Simulation summary

1. tetragonal IrAuSn4 (P4/mmm): DFT-r2SCAN atomic volume 23.2 Å3/atom
2. tetragonal Ti3Ru2Cu (P4/mmm): DFT-r2SCAN unit-cell edge length a 3.068 Å, unit-cell edge length c 9.195 Å, ρ 7.855 g/cm³, average nearest-neighbour interatomic distance 2.649 Å, mean Cu–neighbor distance (8 nearest neighbors) 2.660 Å
3. hexagonal CrMoRu6 (P-6m2): DFT-PBEsol compression modulus 326 GPa
4. tetragonal TiAg8 (I4/mmm): PET-OMat-S (machine-learned potential) compression modulus 90 GPa
5. tetragonal K5AuI4 (I4/mmm), neutral Li in an interstitial position, relative to the pure elements, supercell of 30 atoms: DFT-PBEsol energy of formation 0.77 eV
6. L10 NiFe (P4/mmm), Al substituting for Fe, 1 in 16: DFT-PBEsol ΔE_sub -1.11 eV
7. orthorhombic Co3Al2B2(100) surface (Cmmm), 4.4 Å thick layer: BEEF-vdW (remark: doubtful: the cell's symmetry or starting geometry may have kept it from a lower structure) work function 4.95 eV
8. orthorhombic SrMgH4(010) surface (Cmc2_1), 19.9 Å thick layer: r²SCAN+rVV10 electron affinity (EA) 1.88 eV